Simulation summary

Ca3Al2N4 (Pnna); r2SCAN; heat of formation -1.33 eV per atom
3R-La<sub>2</sub>Ni<sub>7</sub>; r2SCAN; heat of formation -0.26 eV per atom; vs observed: La2Ni7 (P63/mmc): formation enthalpy = -216 kJ/mol
sanguite (KCuCl<sub>3</sub>); r2SCAN+U+rVV10; heat of formation -1.35 eV per atom; vs observed: formation enthalpy = -667 kJ/mol (single crystal, 298.15 K)
MnTiO3 (R-3c); r2SCAN+U; heat of formation -2.76 eV per atom; vs observed: MnTiO3 (pyrophanite, R-3): formation enthalpy = -1350.7 kJ/mol (298 K)